First-principles data

compound; space group; case; functional; remark; result
amorphous GaZnO_x (Ga/Zn = 5/1); -; "O atom (bonded to 3 Ga; 3.47 Å from the defect) at interstitial H (charge -1; as a hydroxyl; nearest metals Ga at 2.4 Å, Ga at 2.4 Å, Zn at 2.9 Å, Ga at 2.9 Å and Ga at 3.3 Å)"; r²SCAN; "not checked against measurements; a learned potential made the glass; metals trap two of the electrons, and in HSE06 such forms are almost never as stable as charge +1; without the cell's charged background, about 0.2 eV higher per unit of positive charge; with the core hole its sign may differ"; "initial-state O 1s core-level binding energy shift relative to the O average in the defect-free film -0.01 eV; initial-state chemical shift of the O 1s XPS binding energy from the same atom's defect-free value -0.01 eV"
α-quartz silicon dioxide; P3221, No. 154; substitutional Cr on the Si site (CrSi), charge 0, spin 1, about C2 symmetry, nucleus: O with 2 Si at 1.61 Å, 3.53 Å from the atom with the most spin, mean of 2 alike; DD-PBE0 on HSE06 geometries; -; "isotropic hyperfine interaction with the oxygen-17 nucleus -0.54 MHz; oxygen-17 anisotropic hyperfine constant b, defined by A∥ = a + 2b -0.27 MHz; ¹⁷O quadrupole coupling constant -5.50 MHz; local spin population from Voronoi analysis 0.001 electrons"
amorphous Ga2O3; -; "O atom (neighbours Ga at 2.11 Å (which has 5 O), Ga at 2.13 Å (5 O), Ga at 2.24 Å (6 O); H at 0.979 Å; 0.98 Å from the defect) at interstitial H (charge 0; as a hydroxyl; nearest metals Ga at 2.2 Å, Ga at 2.6 Å, Ga at 2.7 Å, Ga at 2.7 Å and Ga at 2.7 Å)"; r²SCAN; "not checked against measurements; a learned potential made the glass; this form is never the stable one in HSE06"; "¹⁷O Fermi contact term -38.4 MHz; smallest-magnitude principal component of the oxygen-17 hyperfine interaction -27.3 MHz; intermediate-magnitude principal value of the ¹⁷O hyperfine tensor -27.6 MHz; largest-magnitude principal value of the ¹⁷O hyperfine tensor -60.3 MHz"
gaseous PhSH; -; name: benzenethiol; ωB97M-V//ωB97X-D3(BJ); -; E(cation, optimized) − E(cation, neutral geometry) -0.14 eV